DFT results

HSE06 hybrid DFT gives a neutral nitrogen monovacancy (site 1 of 5) in monoclinic Al3In3N5P (Cm) (36-atom cell) (remark: doubtful) a total spin moment ms of the cell of 0.250 Bohr magnetons and a largest single-site spin moment (m_max) of 0.024 Bohr magnetons.
HSE06 hybrid DFT predicts that a neutral Li interstitial in AmOCl (P4/nmm) (24-atom cell) has a total spin moment ms of the cell of 49 Bohr magnetons and a largest single-site spin moment (m_max) of 5.456 Bohr magnetons.
HSE12 gives Sb substituting for Al (12-fold site) in Fe5Al8 (I-43m) (1 in 16) (remark: doubtful) a total spin moment ms of the cell of 22.15 Bohr magnetons.
r2SCAN meta-GGA predicts that an antimony-on-calcium substitution in cubic CaBa2SeO6 (Fm-3m) (1 in 4) (remark: doubtful: the moment doesn't fit the electron count, so bands are partly filled on this k-mesh) has a total spin moment ms of the cell of 0.556 Bohr magnetons and a largest single-site spin moment (m_max) of 0.035 Bohr magnetons.
r2SCAN meta-GGA predicts that a barium-on-cesium substitution in tetragonal PtCs2F4Cl2 (I4/mmm) (1 in 8) has a total spin moment ms of the cell of 0.934 Bohr magnetons and a largest single-site spin moment (m_max) of 0.135 Bohr magnetons.
r2SCAN meta-GGA predicts that Ni substituting for Cu in LaCuO2 (P63/mmc) (1 in 8) has a total spin moment ms of the cell of 1 Bohr magnetons and a largest single-site spin moment (m_max) of 0.884 Bohr magnetons.
DFT (PBEsol) predicts that a lead-on-indium substitution in monoclinic Zr2MnIn2S6 (C2/m) (1 in 6) (remark: not the ground state) has a total spin moment ms of the cell of 14 Bohr magnetons and a largest single-site spin moment (m_max) of 4.058 Bohr magnetons.
DFT (PBEsol) gives a niobium-on-palladium substitution in B2 PdMn (1 in 16) (remark: doubtful: the cell's symmetry or starting geometry may have kept it from a lower structure) a total spin moment ms of the cell of 0.064 Bohr magnetons.
r2SCAN meta-GGA gives a vanadium-on-zinc substitution in ilmenite-type zinc metastannate (R-3) (12.5% V) a total spin moment ms of the cell of 2.918 Bohr magnetons and a largest single-site spin moment (m_max) of 2.238 Bohr magnetons.
DFT (PBEsol) predicts that a neutral cadmium monovacancy (site 4 of 4) in trigonal Zn4Cd4SSe7 (P3m1) (48-atom cell) (remark: doubtful) has a total spin moment ms of the cell of 0.216 Bohr magnetons and a largest single-site spin moment (m_max) of 0.037 Bohr magnetons.
DFT (PBEsol) gives Co substituting for Si in ilmenite-type ZnSiO3 (R-3) (1 in 14) a total spin moment ms of the cell of 1 Bohr magnetons and a largest single-site spin moment (m_max) of 0.685 Bohr magnetons.
DFT-LDA gives a neutral fluorine interstitial defect in orthorhombic MnCs2Se2 (Ibam) (30-atom cell) (remark: not the ground state) a total spin moment ms of the cell of 29 Bohr magnetons and a largest single-site spin moment (m_max) of 4.651 Bohr magnetons.
r2SCAN meta-GGA predicts that a neutral O vacancy (site 4 of 8) in LaAlTa2O8 (Cm) (48-atom cell) has a total spin moment ms of the cell of 2 Bohr magnetons.
DFT (PBEsol) gives an oxygen-on-fluorine substitution (4-fold site) in monoclinic Tl5F3Br2 (C2/m) (1 in 9) a total spin moment ms of the cell of 1 Bohr magnetons and a largest single-site spin moment (m_max) of 0.260 Bohr magnetons.
DFT (PBEsol) gives a neutral aluminum monovacancy (site 3 of 4) in monoclinic ordered Ga0.2Al0.8N (Cm) (50-atom cell) a total spin moment ms of the cell of 3 Bohr magnetons and a largest single-site spin moment (m_max) of 0.503 Bohr magnetons.
DFT (PBEsol) gives an indium-on-ruthenium substitution in trigonal Ru2SrO6 (P-31m) (16.7% In) (remark: doubtful: the moment doesn't fit the electron count, so bands are partly filled on this k-mesh) a total spin moment ms of the cell of 1.287 Bohr magnetons and a largest single-site spin moment (m_max) of 0.712 Bohr magnetons.
N12 gives Mn substituting for Ti in ilmenite NiTiO3 (R-3) (25% Mn) (remark: not the ground state) a total spin moment ms of the cell of 11 Bohr magnetons and a largest single-site spin moment (m_max) of 2.686 Bohr magnetons.
DFT (PBEsol) predicts that an iron-on-indium substitution (site 3 of 5) in orthorhombic ordered InP0.125As0.875 (Amm2) (1 in 16) (remark: doubtful: the moment doesn't fit the electron count, so bands are partly filled on this k-mesh) has a total spin moment ms of the cell of 4.205 Bohr magnetons and a largest single-site spin moment (m_max) of 3.030 Bohr magnetons.
vdW-DF2 gives a gold-on-zinc substitution (site 3 of 5) in monoclinic Zn5MgS5Se (Pm) (1 in 20) a total spin moment ms of the cell of 0.998 Bohr magnetons and a largest single-site spin moment (m_max) of 0.236 Bohr magnetons.
vdW-DF-C09 gives the neutral aluminum self-interstitial in rhombohedral AlScLa2O6 (R3) (30-atom cell) (remark: doubtful) a total spin moment ms of the cell of 0.151 Bohr magnetons and a largest single-site spin moment (m_max) of 0.053 Bohr magnetons.
r²SCAN+D3(BJ)-ATM predicts that a lanthanum-on-scandium substitution in monoclinic Cu2ScO4 (C2/c) (1 in 4) has a total spin moment ms of the cell of 3.996 Bohr magnetons.
DFT-LDA gives a silver-on-germanium substitution in eulytine-type BGO (1 in 6) a total spin moment ms of the cell of 0.999 Bohr magnetons and a largest single-site spin moment (m_max) of 0.071 Bohr magnetons.
DFT-LDA predicts that a neutral Mg-on-Pd antisite in MgPdCuO4 (Imma) (28-atom cell) (remark: doubtful: the moment doesn't fit the electron count, so bands are partly filled on this k-mesh) has a total spin moment ms of the cell of 4.546 Bohr magnetons and a largest single-site spin moment (m_max) of 0.580 Bohr magnetons.
r2SCAN meta-GGA gives a bismuth-on-tellurium substitution (site 2 of 4) in rhombohedral Cd7Se3Te4 (R3m) (1 in 12) (remark: doubtful: the moment doesn't fit the electron count, so bands are partly filled on this k-mesh) a total spin moment ms of the cell of 0.556 Bohr magnetons and a largest single-site spin moment (m_max) of 0.148 Bohr magnetons.